First-principles data

Q: What does r2SCAN molecular dynamics give for the recoil ejection of SiCl from the surface of hydrogen-terminated silicon (100)-(2×1) with singly capped dimer atoms and 3.4 × 10¹⁴ cm⁻² of chlorine in place of hydrogen (individual trajectory after a 10.13 eV surface-normal kick toward the vacuum on SiCl as a whole, linked to the slab by 3 Si–Si bonds, its Si located 1.96 Å below the uppermost atom, 1.18 nm² cell at 0 K)?
A: The gain in potential energy (at 111.6 fs) is 7.74 eV and the gain in potential energy (at 140.2 fs) is 8.06 eV.

Task: estimate the DLPNO-CCSD(T)/CBS//B3LYP-D4 plus ωB97M-V/SMD solvation result for Si nitride Si-N scission by HF (Si(NH2)2F-NHSiH3 cluster, aqueous phase) (3 additional explicit H₂O, etchant at 1 mol L⁻¹, associative reaction path) (remark: this method missed its lab check).
Answer: Gibbs energy of the third intermediate relative to the separated reactants (adduct, 25 °C) -83.9 kJ/mol, Gibbs energy of the fourth intermediate relative to the separated reactants (adduct, 25 °C) -31.8 kJ/mol, Gibbs energy of the fifth transition state relative to the separated reactants (H transfer, 25 °C) -25.2 kJ/mol, Gibbs energy of the fifth intermediate relative to the separated reactants (adduct, 25 °C) -46.9 kJ/mol, Gibbs energy of the sixth transition state relative to the separated reactants (Si-N breaks, 25 °C) -29.3 kJ/mol and Gibbs energy of the product complex relative to the separated reactants (25 °C) -109.0 kJ/mol

Task: estimate the HSE06 on r2SCAN geometries result for an O atom (bonded to 1 In and 2 Ga; 2.67 Å from the defect) at an O vacancy holding one H (charge -1; as H on metal; the missing O was bonded to 1 In, 2 Ga and 1 Zn; nearest metals Ga at 1.6 Å, In at 1.8 Å, Ga at 2.1 Å, Zn at 2.6 Å and Zn at 3.6 Å) in amorphous In-Ga-Zn oxide (In:Ga:Zn = 1:2:1) (remark: such values missed their lab check; a learned potential made the glass; metals trap two of the electrons, and in HSE06 such forms are almost never as stable as charge +1).
Answer: quadrupole coupling C_Q of ¹⁷O 6.36 MHz

Q: What does r2SCAN on r2SCAN+rVV10 geometries give for a surface O atom (bonded to 2 Al, and to Hf of the adsorbate; 0.1 Å below the adsorbate-free surface's top heavy atom; one of 2 alike) beside the adsorbed product of the step O-H* + O-HfCl3* → (O)2HfCl2* + HCl (earlier: HfCl4 binds at O-H and loses Cl as HCl) on hydroxylated α-Al2O3(0001), with 15.3 bridging OH per nm² (coverage 0.73 per nm²) (remark: the product may have lower forms)?
A: The Bader charge of O (ground state) is -1.44 e, the Bader charge of O (with the core hole, counting its charge) is -0.85 e and the range of the initial-state O 1s shifts over the like atoms (highest less lowest) is 0.07 eV.

Q: What does HSE06 on r2SCAN geometries give for an O atom (bonded to 2 In and 1 Zn; 2.78 Å from the defect) at an O vacancy holding one H (charge +1; as H on metal; the missing O was bonded to 1 In, 1 Ga and 2 Zn; nearest metals Ga at 1.9 Å, In at 2.2 Å, Zn at 2.3 Å, Zn at 2.5 Å and Zn at 3.6 Å) in InGaZnO4 quenched into the amorphous state at 270 K ps⁻¹ (remark: such values missed their lab check; a learned potential made the glass; includes a lasting rearrangement of the glass)?
A: The quadrupole coupling C_Q of ¹⁷O is 5.73 MHz.

Q: What does r2SCAN+rVV10 give for the reaction O-H* + Ir(acac)3 → O-Ir(acac)2* + Hacac (first ligand exchange) on hydroxylated m-HfO2(-111) (2.3 terminal OH nm⁻², 2.3 bridging OH nm⁻²) (periodic surface cell, 1.31 nm²)?
A: The length of the new Ir-O bond in the product is 1.87 Å.

Task: estimate the HSE06 + transition-state theory with r2SCAN prefactors result for interstitial H2 in a-InGaZnO with In:Ga:Zn = 2:1:2 (averaged over sites bordering voids) (remark: a learned potential made the glass; not checked against measurements).
Answer: log10 of the lowest-barrier hop's rate per second (charge 0, H2 moves to another place, at 100 °C) 2.4, log10 of the lowest-barrier hop's rate per second (charge 0, H2 moves to another place, at 250 °C) 5.3 and log10 of the lowest-barrier hop's rate per second (charge 0, H2 moves to another place, at 400 °C) 6.9

Q: What does scalar-relativistic r2SCAN give for a free pair of neutral phosphorus and krypton atoms (interaction energy as a fraction of the bare internuclear repulsion, lowest state identified) (remark: not checked against measurements)?
A: The screening function (0.5 Å apart) is 0.0711, the screening function (0.6 Å apart) is 0.0479, the screening function (0.7 Å apart) is 0.0338, the screening function (0.8 Å apart) is 0.0251, the screening function (0.9 Å apart) is 0.0191 and the screening function (1 Å apart) is 0.0146.

Task: estimate the transition-state theory on r2SCAN+rVV10 result for the reaction O-H* + RuCpEt(CO)2 → O-Ru(C5H5)(CO)2* + C2H6 (RuCpEt(CO)2 = dicarbonyl(cyclopentadienyl)(ethyl)ruthenium) at a full inhibitor layer of acetic acid (bound by AcOH + OH* → C2H3O2* + H2O; 0.7 per nm²) on methylated a-SiO2 (SiOCH model) with 2.8 Si-CH3 and 1.4 OH per nm² (supercell area 1.45 nm², p_gas = 10 Pa) (remark: not checked against measurements; one patch of a glass that a learned potential made; the slab may have a lower form; with estimated vibrations).
Answer: log10 of the prefactor of the reaction from the adsorbed state in s⁻¹ (250 °C) 12.7 and log10 of the rate constant of the reaction from the adsorbed state in s⁻¹ (250 °C) -8.9

Q: What does r2SCAN+rVV10 give for the band of the Si-N stretch of NH2 bonded to Si (mixed with the motion of the slab's own bonds; one mode per cell) at the reacting site after the step N-H* + Hf(NEtMe)4 → N-Hf(NEtMe)3* + HNEtMe on β-Si3N4(0001) functionalized with NH2 at 6.0/nm² and NH at 6.0/nm² (supercell cross-section 1.5 nm²) (remark: such values missed their lab check in r2SCAN+rVV10; the product may have lower forms)?
A: The harmonic wavenumber is 859 cm-1 and the harmonic wavenumber with D in place of H is 824 cm-1.

Q: What does r2SCAN ΔSCF on r2SCAN+rVV10 geometries give for a surface Ru atom (bonded to 9 Ru, and to Si of the adsorbate; 0.1 Å above the adsorbate-free surface's top heavy atom; one of 2 alike) beside the adsorbed product of the step SiMe3* → SiMe2* + Me* (earlier: SiMe3(NMe2) dissociates at its bond to NMe2) on bare Ru(0001) (coverage 0.99 per nm²) (remark: its lab check passed, but had no case like this; the product may have lower forms)?
A: The core-level Ru 3d5/2 binding energy (from the Fermi level, calibrated to one measured line) is 279.55 eV, the core-level Ru 3d5/2 binding-energy shift (relative to the substrate's own line) is -0.44 eV, the initial-state part of the Ru 3d5/2 shift (relative to the substrate's own line) is -0.41 eV and the final-state (screening) part of the Ru 3d5/2 shift (relative to the substrate's own line) is -0.03 eV.

Q: What does B3LYP-D4/C-PCM give for HCl-induced Ge–O bond rupture in the germanium model cluster GeH(GeH3)2–OH in aqueous media (reactants plus 3 explicit H2O, preformed etchant complex conc. 1 M, associative mechanism) (remark: this method missed its lab check)?
A: The Gibbs energy rise at 25 °C (between the two points that set ωB97M-V's barrier) is 24.3 kJ/mol.

Q: What does transition-state theory on r2SCAN-D4//PBE0-D3(BJ) give for the gas-phase reaction TeH(NEt2) → TeH(NHEt) + C2H4 (remark: not checked against measurements)?
A: The log10 of the high-pressure rate constant in s⁻¹ (200 °C) is -12.1, the log10 of the high-pressure rate constant in s⁻¹ (300 °C) is -7.6 and the log10 of the high-pressure rate constant in s⁻¹ (400 °C) is -4.4.

Q: What does rev-vdW-DF2 give for the reaction CH3CCHC(CH3)O* → CH3CCH* + CH3CO* on Si-terminated CoSi2(111) (remark: this method missed its lab check)?
A: The activation barrier from the adsorbed reactant is 0.52 eV.

Task: estimate the harmonic transition-state theory on optB88-vdW//rev-vdW-DF2 result for the surface reaction MoBr* + H* → Mo* + HBr* on the Si-terminated Mo3Si(110) surface (remark: the same calculation in rev-vdW-DF2 missed its lab check on barriers; only an estimate, as no saddle converged).
Answer: log10 of the forward rate constant in s⁻¹ (200 °C, per site at unit coverages) -5.5, log10 of the forward rate constant in s⁻¹ (300 °C, per site at unit coverages) -2.0, log10 of the forward rate constant in s⁻¹ (400 °C, per site at unit coverages) 0.5 and log10 of the backward rate constant in s⁻¹ (300 °C, per site at unit coverages) 13.1

Q: What does HSE06 give for the H–vacancy complex (H(i)–Vac(N)) in AlN (spin-1/2 center with charge +1 and roughly C1 symmetry) (remark: this charge is never the stable one)?
A: The net spin on all the Al atoms is 0.55 electrons, the net spin on all the H atoms is 0.20 electrons and the net spin on all the N atoms is 0.25 electrons.

Task: estimate the optB88-vdW//rev-vdW-DF2 result for IrCl(CO) adsorbed on Ir(111) precovered with 3.9 CO per nm² (1.03 nm² cell) (remark: the same calculation in rev-vdW-DF2 missed its lab check on clean surfaces).
Answer: formation energy (against Ir(s), CH4(g), H2O(g), HCl(g) and H2(g)) 0.97 eV and change in adsorption energy from the clean surface (positive if weaker) 0.26 eV

Q: What does PW6B95-D3(BJ)//ωB97X-D3(BJ) give for the ligand-exchange pathway from SiF4 + Al(C2H5)3 to SiF3CH2CH3 + Al(C2H5)2F in the gas phase (remark: not checked against measurements)?
A: The activation enthalpy at 298 K (from separated reactants, singlet path) is 19.2 kJ/mol.

Task: estimate the RPBE//rev-vdW-DF2 result for RhCl2(ads) → RhCl(ads) + Cl(ads) on Rh(211) at a CO precoverage of 5.6 nm⁻² (cell cross-section 1.07 nm^2) (remark: this method puts whole depositions too far uphill).
Answer: reaction energy (each species adsorbed separately) 0.14 eV

Q: What does ωB97M-V//ωB97X-D3(BJ) give for the gas-phase dissociative ionization e⁻ + Si(NMe2)3(NEtMe) → Si(NMe2)3 + NEtMe⁺ (rearranged) + 2 e⁻ (remark: not checked against measurements)?
A: The thermochemical threshold energy at 0 K is 9.51 eV.

Task: estimate the r2SCAN+rVV10 result for layered hexagonal (held flat) ZnO with Cd on 4.17% of the cation sites (stress-free, one quasi-random Zn46Cd2O48 cell).
Answer: effective coordination number of Zn 4.4, mean bond length of Zn 2.025 Å, effective coordination number of Cd 4.8, mean bond length of Cd 2.204 Å, effective coordination number of O 4.4 and mean bond length of O 2.030 Å

Q: What does PBEsol on r2SCAN geometries give for one impact of a neutral 15 eV Ar atom on single-layer MoS2 nanosheet (incident along the normal, aimed at a point 0.1 Å from the highest Mo atom, on a line that passes 1.77 Å from S at the top and 1.80 Å from S at the top, slab at 0 K, at the moment of the greatest force on the projectile) (remark: not checked against measurements; one trajectory, not a mean)?
A: The potential energy (relative to the slab at rest and the projectile far away) is 8.10 eV.

Q: What does LDA give for zinc blende AlN with Dy on 8.33% of the cation sites (stress-free, one quasi-random Al44Dy4N48 cell) (remark: the same calculation in HSE06 missed its lab check; 4f levels left out)?
A: The theoretical band gap (counting any defect levels) is 2.94 eV.

Task: estimate the transition-state theory on HSE06-D3(BJ)//r2SCAN+rVV10 result for the etch step ClF3(g) → ClF2 (near the surface, with no covalent bond to it) + F (on 1 S), where the ClF2 is held as an anion (ClF3 breaking its Cl-F bond) on monolayer WS2 (1.39 nm² cell) (remark: not checked against measurements).
Answer: log10 of the rate of crossing the barrier in s⁻¹ (from the gas at 1 Torr, per free site, 25 °C) -6.0, log10 of the rate of crossing the barrier in s⁻¹ (from the gas at 1 Torr, per free site, 250 °C) -2.5, log10 of the rate of crossing the barrier in s⁻¹ (from the gas at 1 Torr, per free site, 600 °C) -0.4, log10 of the rate constant of crossing the barrier in s⁻¹ (from the adsorbed state, 25 °C) 0.1, log10 of the rate constant of crossing the barrier in s⁻¹ (from the adsorbed state, 250 °C) 5.6 and log10 of the rate constant of crossing the barrier in s⁻¹ (from the adsorbed state, 600 °C) 8.6

Task: estimate the harmonic transition-state theory on RPBE//rev-vdW-DF2 result for CH3NH* → CH3* + NH* on Al-terminated Al3Ti(110).
Answer: log10 of the forward rate constant in s⁻¹ (200 °C) -5.1, log10 of the forward rate constant in s⁻¹ (300 °C) -1.8, log10 of the forward rate constant in s⁻¹ (400 °C) 0.6 and log10 of the backward rate constant in s⁻¹ (300 °C, per site at unit coverages) -6.7

Q: What does binary-encounter-Bethe (BEB) theory on Hartree-Fock orbitals with an ωB97M-V threshold give for gaseous CHF2OCH3 (name: difluoromethyl methyl ether)?
A: The peak total electron-impact ionization cross section is 7.64 Å².

Task: estimate the LAK on r2SCAN geometries result for an In atom (neighbours O at 2.06, 2.09, 2.22, 2.36 and 2.42 Å; nearest metal Zn at 2.93 Å; 2.07 Å from the defect) with the most spin in its sphere at an O vacancy (charge +1; the missing O was bonded to 2 In, 1 Ga and 1 Zn; nearest metals In at 2.1 Å, Zn at 2.2 Å, In at 2.4 Å, Ga at 3.0 Å and Zn at 3.1 Å) in a-InGaZnO (In:Ga:Zn = 1:3:2) (remark: not checked against measurements; a learned potential made the glass; the isotropic part lacks core polarization; this form is never the stable one in HSE06).
Answer: isotropic ¹¹⁵In hyperfine coupling 2327 MHz, principal ¹¹⁵In hyperfine value (smallest in size) 2267 MHz, principal ¹¹⁵In hyperfine value (middle in size) 2271 MHz and principal ¹¹⁵In hyperfine value (largest in size) 2442 MHz

Task: estimate the r2SCAN+rVV10 result for an unsupported 5-cation-layer (111) slab cleaved from ferroelectric o-ZrO2 (Pca21) (3 adsorbed H2O per face in a 46 Å² cell, negative face given 1 H⁺ taken from the positive face, polar direction c) (remark: not checked against measurements; sensitive to the arrangement of H; the k-mesh can miss a band edge).
Answer: ionisation energy (polarization's positive face) 5.90 eV, ionisation energy (polarization's negative face) 6.33 eV, electron affinity (polarization's positive face) 1.47 eV, electron affinity (polarization's negative face) 1.90 eV and theoretical band gap (counting any surface states) 4.43 eV

Q: What does transition-state theory on r2SCAN+rVV10 give for the reaction Hf(NMe2)4 → C8H23HfN4* + H* (by C-H scission; Hf(NMe2)4 = tetrakis(dimethylamido)hafnium) at a full inhibitor layer of 1,3-dimethylimidazol-2-ylidene (bound by IMe → C5H7N2* + ½ H2; 3.4 per nm²), less one molecule per cell, on clean Cu(111) (supercell area 1.48 nm², p_gas = 10 Pa) (remark: not checked against measurements; from a constrained structure, not a true saddle; its electronic state is in doubt; the inhibitors move aside, over an unknown barrier; with estimated vibrations)?
A: The Arrhenius activation energy of the reaction from the adsorbed state (250 °C) is 1.50 eV, the log10 of the prefactor of the reaction from the adsorbed state in s⁻¹ (250 °C) is 9.9, the log10 of the rate constant of the reaction from the adsorbed state in s⁻¹ (250 °C) is -4.5 and the log10 of the reaction probability per collision (250 °C) is -14.3.

Q: What does HSE06-D3(BJ)//r2SCAN+rVV10 give for a neutral Sb atom on Si's site in hydrogen-passivated silicon (110) surface (slab area 1.25 nm² per cell) (remark: its k-points omit Γ, so the gap may be too wide)?
A: The theoretical gap of the thin slab with its surface states (with Sb in the top atomic layer, without that site's H) is 1.90 eV, the highest occupied level of the slab (with Sb in the top atomic layer, without that site's H, relative to vacuum) is -5.28 eV and the lowest unoccupied level of the slab (with Sb in the top atomic layer, without that site's H, relative to vacuum) is -3.38 eV.

Q: What does r2SCAN give for a Zn atom (neighbours O at 1.96, 1.99, 2.00 and 2.02 Å; nearest metal Ga at 2.94 Å; 4.1 Å from the defect) at interstitial H (charge 0; as H on metal; nearest metals Zn at 1.7 Å, Zn at 1.7 Å, Zn at 2.4 Å, Ga at 3.0 Å and Ga at 3.3 Å) in amorphous gallium zinc oxide with an atomic Ga:Zn ratio of 1:5 (remark: a learned potential made the glass; this form is never the stable one in HSE06)?
A: The net s spin on the atom (in its PAW sphere) is -0.002 electrons, the net p spin on the atom (in its PAW sphere) is 0.001 electrons and the net d spin on the atom (in its PAW sphere) is 0.007 electrons.

Task: estimate the PBE0-D3(BJ)//ωB97X-D3(BJ) result for the gas-phase ligand exchange TaI5 + Si2H6 → TaHI4 + SiH3SiH2I (remark: not checked against measurements).
Answer: activation enthalpy at 298 K (from separated reactants, singlet path) 46.6 kJ/mol